Relaxed structures from a DFT study of these cases:
- MoCl5 adsorbed on a full inhibitor layer of butanal (bound by butanal → C4H7O* + ½ H2; 6.1 per nm²) on bare Co(0001)
- the reaction MoCl5 → MoCl4* + Cl* at a full inhibitor layer of butanal (bound by butanal → C4H7O* + ½ H2; 6.1 per nm²) on bare Co(0001)
- the reaction [C4H7O]* + MoCl5 → Cl* + [C4H7O]MoCl4* at a full inhibitor layer of butanal (bound by butanal → C4H7O* + ½ H2; 6.1 per nm²) on bare Co(0001)
- MoCl5 adsorbed on a full inhibitor layer of butanal (bound by butanal → C4H7O* + ½ H2; 6.1 per nm²), less one molecule per cell, on bare Co(0001)
- the reaction [C4H7O]* + MoCl5 → Cl* + [C4H7O]MoCl4* at a full inhibitor layer of butanal (bound by butanal → C4H7O* + ½ H2; 6.1 per nm²), less one molecule per cell, on bare Co(0001)
- the reaction MoCl5 → MoCl5* (between the inhibitors) at a full inhibitor layer of butanal (bound by butanal → C4H7O* + ½ H2; 6.1 per nm²), less one molecule per cell, on bare Co(0001)
- the reaction MoCl5 → MoCl4* + Cl* at a full inhibitor layer of butanal (bound by butanal → C4H7O* + ½ H2; 6.1 per nm²), less one molecule per cell, on bare Co(0001)

They can include metastable forms and reference structures, such as a clean host or a free molecule. Learned potentials proposed many of the starting structures, and made any amorphous part.

A slab (C32Cl5Co112H56MoO8, net moment 200.1 μB), relaxed in r2SCAN+rVV10 with the first 56 atoms held:
214
Lattice="13.0347 0 0 -6.5174 11.2884 0 0 0 27.5" pbc="T T F"
Co 3.724 0.537 6
Co 10.242 0.537 6
Co -0.466 1.344 6
Co 6.052 1.344 6
Co 1.862 2.15 6
Co 8.38 2.15 6
Co 4.19 2.957 6
Co 10.707 2.957 6
Co 0 3.763 6
Co 6.517 3.763 6
Co 2.328 4.569 6
Co 8.845 4.569 6
Co -1.862 5.375 6
Co 4.655 5.375 6
Co 0.465 6.182 6
Co 6.983 6.182 6
Co -3.724 6.988 6
Co 2.793 6.988 6
Co -1.397 7.794 6
Co 5.121 7.794 6
Co 0.931 8.601 6
Co 7.448 8.601 6
Co -3.259 9.407 6
Co 3.259 9.407 6
Co -0.931 10.213 6
Co 5.586 10.213 6
Co -5.121 11.02 6
Co 1.397 11.02 6
Co 5.121 0.269 8.001
Co 11.638 0.269 8.001
Co 0.931 1.075 8.001
Co 7.448 1.075 8.001
Co 3.259 1.881 8.001
Co 9.776 1.881 8.001
Co -0.931 2.688 8.001
Co 5.586 2.688 8.001
Co 1.397 3.494 8.001
Co 7.914 3.494 8.001
Co 3.724 4.3 8.001
Co 10.242 4.3 8.001
Co -0.465 5.107 8.001
Co 6.052 5.107 8.001
Co 1.862 5.913 8.001
Co 8.38 5.913 8.001
Co -2.328 6.719 8.001
Co 4.19 6.719 8.001
Co 0 7.526 8.001
Co 6.517 7.526 8.001
Co -4.19 8.332 8.001
Co 2.328 8.332 8.001
Co -1.862 9.138 8.001
Co 4.655 9.138 8.001
Co 0.466 9.945 8.001
Co 6.983 9.945 8.001
Co -3.724 10.751 8.001
Co 2.793 10.751 8.001
Co -0.465 1.332 10.037
Co 6.066 1.367 10.014
Co 8.395 2.169 10.02
Co 0.008 3.771 10.044
Co 0.46 6.168 10.047
Co 5.141 7.763 10.046
Co 0.952 8.586 10.024
Co -0.902 10.213 10.032
Co 10.237 0.538 10.096
Co 3.733 0.562 10.055
Co 1.849 2.144 10.073
Co 4.187 2.959 10.084
Co 10.704 2.965 10.062
Co 6.524 3.791 10.073
Co 2.352 4.556 10.058
Co 8.852 4.598 10.093
Co -1.854 5.375 10.095
Co 4.658 5.366 10.078
Co 6.984 6.186 10.051
Co -3.706 6.988 10.064
Co 2.814 6.997 10.056
Co -1.391 7.793 10.076
Co 7.46 8.588 10.078
Co -3.249 9.403 10.056
Co 3.24 9.414 10.079
Co 5.603 10.205 10.05
Co -5.11 11.017 10.069
Co 1.419 11.047 10.074
Co 5.176 0.303 11.936
Co -0.902 2.691 11.933
Co 1.839 5.922 11.916
Co 4.663 9.095 11.9
Co 0.515 9.879 11.95
Co 11.645 0.23 11.998
Co 0.896 1.062 12.013
Co 7.462 1.125 11.988
Co 3.219 1.897 12.007
Co 9.791 1.853 12.039
Co 5.599 2.697 11.974
Co 7.929 3.443 12.003
Co 1.402 3.508 12.038
Co 10.22 4.245 12.043
Co 8.34 5.955 12.041
Co 4.222 6.683 12.006
Co 0.023 7.533 12.018
Co -4.145 8.319 11.994
Co -1.838 9.181 11.994
Co 6.986 9.935 12.03
Co -3.68 10.773 11.961
Co 3.673 4.27 12.135
Co -0.477 5.091 12.058
Co 6.04 5.12 12.103
Co -2.314 6.734 12.076
Co 6.543 7.547 12.102
Co 2.349 8.242 12.098
Co 2.786 10.633 12.161
C 10.522 1.104 13.623
C -0.877 7.185 13.627
C 7.434 0.457 13.725
C 2.433 3.591 13.696
O 8.925 3.958 13.693
C 8.867 5.258 13.692
O -1.254 5.932 13.738
O 1.237 10.5 13.726
O 4.042 11.092 13.705
C 5.693 4.379 13.807
C 7.119 8.396 13.752
Cl -2.27 10.686 13.767
O 5.519 3.138 13.9
O 3.832 6.956 13.939
C 2.965 7.864 13.862
O -4.664 8.551 13.892
Cl 0.843 0.309 14.216
O 2.874 2.411 14.166
H 1.736 5.505 14.414
H -0.472 8.959 14.724
H -1.216 2.233 14.839
C 1.979 4.514 14.81
H 5.685 9.547 14.793
C 10.798 1.833 14.903
H 10.149 2.706 14.925
H 6.215 6.094 14.943
H -3.409 6.833 14.924
C -1.019 8.027 14.868
H 6.271 1.665 14.994
H -0.131 4.217 14.991
C 9.102 5.887 15.04
H 5.53 7.845 15.048
H -2.075 8.318 14.957
C 6.274 8.639 14.984
C 7.184 1.072 15.065
C 5.724 5.138 15.102
H 7.971 1.825 15.218
C 2.611 8.508 15.178
H 1.553 8.76 15.191
H 3.123 9.481 15.162
H 4.678 5.387 15.312
H 8.106 6.176 15.396
H 2.82 4.628 15.505
H 0.747 2.865 15.557
C 0.763 3.977 15.577
H -2.24 4.789 15.766
Mo 2.384 1.436 15.924
H 9.74 0.354 16.046
H -0.269 10.709 16.025
H 9.268 4.014 16.073
H 7.364 4.177 16.119
C 9.764 4.983 16.073
H 0.485 7.124 16.085
C -0.584 7.33 16.146
C 7.088 0.091 16.226
H 11.481 0.277 16.209
C 10.638 0.967 16.15
H -1.076 6.362 16.21
H -5.258 9.625 16.152
C 6.304 4.371 16.283
C 7.084 8.793 16.269
H 1.463 10.755 16.277
H 5.816 3.402 16.35
H 2.533 6.747 16.427
H 4.099 7.495 16.36
C 3.033 7.719 16.414
H 7.716 7.911 16.415
Cl -2.957 10.914 16.711
C 0.626 4.443 17.021
H 0.893 5.492 17.126
Cl 3.591 2.833 17.346
C 10.544 1.793 17.424
H 9.633 2.394 17.441
H -0.403 4.329 17.367
C -0.889 8.151 17.39
H -0.362 9.105 17.385
H 5.558 9.868 17.373
Cl 0.737 1.06 17.499
H 11.396 2.466 17.524
C 9.707 5.561 17.479
H -2.939 6.578 17.517
H -1.953 8.384 17.457
C 6.222 9.012 17.503
C 6.859 0.796 17.554
H 5.917 1.345 17.552
C 6.085 5.138 17.579
H 6.561 6.121 17.552
H 1.269 3.874 17.686
H 5.608 8.141 17.737
C 2.736 8.478 17.699
H 3.237 9.449 17.704
H 7.666 1.5 17.773
H 5.017 5.289 17.756
H 8.681 5.589 17.845
H 1.668 8.655 17.821
H -2.744 4.954 18.175
H 10.534 1.148 18.306
H -0.603 7.61 18.295
H 6.817 0.075 18.374
H 6.487 4.591 18.435
H 6.851 9.223 18.369
H 3.084 7.921 18.571

A slab (C32Cl5Co112H56MoO8, net moment 200.6 μB), relaxed in r2SCAN+rVV10 with the first 56 atoms held:
214
Lattice="13.0347 0 0 -6.5174 11.2884 0 0 0 27.5" pbc="T T F"
Co 3.724 0.537 6
Co 10.242 0.537 6
Co -0.466 1.344 6
Co 6.052 1.344 6
Co 1.862 2.15 6
Co 8.38 2.15 6
Co 4.19 2.957 6
Co 10.707 2.957 6
Co 0 3.763 6
Co 6.517 3.763 6
Co 2.328 4.569 6
Co 8.845 4.569 6
Co -1.862 5.375 6
Co 4.655 5.375 6
Co 0.465 6.182 6
Co 6.983 6.182 6
Co -3.724 6.988 6
Co 2.793 6.988 6
Co -1.397 7.794 6
Co 5.121 7.794 6
Co 0.931 8.601 6
Co 7.448 8.601 6
Co -3.259 9.407 6
Co 3.259 9.407 6
Co -0.931 10.213 6
Co 5.586 10.213 6
Co -5.121 11.02 6
Co 1.397 11.02 6
Co 5.121 0.269 8.001
Co 11.638 0.269 8.001
Co 0.931 1.075 8.001
Co 7.448 1.075 8.001
Co 3.259 1.881 8.001
Co 9.776 1.881 8.001
Co -0.931 2.688 8.001
Co 5.586 2.688 8.001
Co 1.397 3.494 8.001
Co 7.914 3.494 8.001
Co 3.724 4.3 8.001
Co 10.242 4.3 8.001
Co -0.465 5.107 8.001
Co 6.052 5.107 8.001
Co 1.862 5.913 8.001
Co 8.38 5.913 8.001
Co -2.328 6.719 8.001
Co 4.19 6.719 8.001
Co 0 7.526 8.001
Co 6.517 7.526 8.001
Co -4.19 8.332 8.001
Co 2.328 8.332 8.001
Co -1.862 9.138 8.001
Co 4.655 9.138 8.001
Co 0.466 9.945 8.001
Co 6.983 9.945 8.001
Co -3.724 10.751 8.001
Co 2.793 10.751 8.001
Co 3.732 0.551 10.031
Co 6.061 1.357 10.011
Co 8.406 2.168 10.011
Co 6.989 6.191 10.034
Co 5.133 7.766 10.04
Co 0.943 8.589 10.029
Co -0.912 10.212 10.035
Co 10.236 0.538 10.099
Co -0.468 1.331 10.054
Co 1.832 2.154 10.077
Co 4.198 2.966 10.074
Co 10.714 2.966 10.068
Co 0.019 3.772 10.069
Co 6.543 3.79 10.057
Co 2.357 4.549 10.06
Co 8.861 4.601 10.095
Co -1.846 5.374 10.093
Co 4.662 5.367 10.118
Co 0.466 6.172 10.053
Co -3.707 6.99 10.06
Co 2.81 7 10.057
Co -1.391 7.793 10.08
Co 7.453 8.59 10.071
Co -3.256 9.395 10.051
Co 3.235 9.414 10.072
Co 5.595 10.207 10.051
Co -5.116 11.025 10.07
Co 1.416 11.043 10.062
Co 5.162 0.285 11.941
Co 3.211 1.871 11.929
Co -0.895 2.688 11.948
Co 1.857 5.888 11.915
Co 4.644 9.095 11.898
Co 0.497 9.886 11.944
Co -3.694 10.77 11.936
Co 11.636 0.227 12.013
Co 7.452 1.134 11.963
Co 9.781 1.847 12.038
Co 5.643 2.682 11.972
Co 7.938 3.445 12.007
Co 10.228 4.239 12.049
Co 8.339 5.961 12.041
Co 4.204 6.701 12.029
Co 0.007 7.529 12.03
Co -4.17 8.325 11.997
Co -1.86 9.182 12.002
Co 6.98 9.937 12.013
Co 0.891 1.046 12.054
Co 1.413 3.51 12.115
Co 3.746 4.261 12.144
Co -0.47 5.105 12.066
Co 6.077 5.115 12.077
Co -2.334 6.74 12.064
Co 6.516 7.543 12.077
Co 2.316 8.246 12.072
Co 2.765 10.629 12.153
C 10.43 1.058 13.635
C -0.956 7.174 13.614
C 7.309 0.463 13.677
O 4.817 3.233 13.693
O 8.953 3.981 13.692
C 5.395 4.397 13.672
C 8.805 5.272 13.71
O -1.318 5.913 13.732
C 7.043 8.349 13.748
O 1.197 10.532 13.728
O 4.001 11.049 13.701
Cl -2.365 10.758 13.79
C 1.895 3.497 13.925
O 3.633 6.867 13.946
C 2.818 7.823 13.856
O -4.751 8.564 13.892
Cl 0.639 0.265 14.299
O 2.443 2.442 14.436
H 1.223 5.462 14.527
H -0.582 8.955 14.711
H 6.045 1.697 14.833
C -1.134 8.025 14.844
H 5.56 9.438 14.776
C 10.629 1.775 14.935
H 11.651 2.174 14.919
H 9.98 2.649 14.94
H 6.062 5.982 14.905
H -2.192 8.319 14.897
C 6.953 1.108 14.981
C 1.501 4.508 14.982
C 5.509 5.054 15.012
H -3.565 6.838 15.001
H 5.447 7.729 15.009
C 6.17 8.544 14.969
C 8.947 5.885 15.078
H 2.994 9.448 15.147
H 7.743 1.854 15.165
C 2.471 8.481 15.166
H 1.417 8.749 15.173
H -0.583 4.214 15.33
H 4.483 5.338 15.275
H 7.93 6.162 15.377
H 2.391 4.661 15.603
H 0.36 2.885 15.884
H 7.107 3.935 15.931
C 0.349 3.993 15.856
H -2.45 4.737 15.851
H 9.518 0.294 16.023
H -0.557 10.779 15.951
Mo 2.067 1.361 16.116
H 9.027 4.022 16.138
C 6.067 4.195 16.138
C 9.557 4.974 16.136
H 0.326 7.106 16.105
C -0.741 7.333 16.139
C 6.806 0.15 16.158
C 10.417 0.898 16.166
H 5.505 3.265 16.189
H -1.253 6.375 16.199
H -5.431 9.576 16.173
H 1.171 10.8 16.228
H 11.251 0.199 16.254
C 6.948 8.714 16.271
H 2.367 6.729 16.427
H 3.94 7.465 16.363
C 2.876 7.696 16.41
H 7.617 7.861 16.42
Cl -3.199 10.851 16.767
C 0.318 4.495 17.295
C 10.282 1.722 17.438
H 9.379 2.334 17.418
H 0.576 5.55 17.36
H 6.44 5.902 17.429
C -1.06 8.173 17.366
H -2.125 8.403 17.418
H -0.534 9.128 17.35
H 5.354 9.702 17.359
C 6.571 0.865 17.48
H 5.63 1.415 17.475
Cl 3.287 2.794 17.501
C 5.942 4.93 17.463
C 9.51 5.57 17.534
C 6.06 8.881 17.493
H 11.137 2.387 17.57
H -3.018 6.532 17.584
Cl 0.466 0.975 17.722
H 7.378 1.567 17.701
H -0.678 4.37 17.723
H 4.89 5.105 17.7
H 5.489 7.978 17.715
C 2.573 8.47 17.684
H 3.07 9.443 17.681
H 1.503 8.647 17.799
H 1.024 3.946 17.915
H 8.483 5.723 17.863
H 6.522 0.147 18.302
H 10.23 1.079 18.318
H 6.375 4.353 18.282
H 9.989 4.903 18.255
H -0.781 7.648 18.283
H 6.666 9.119 18.37
H 2.917 7.925 18.566
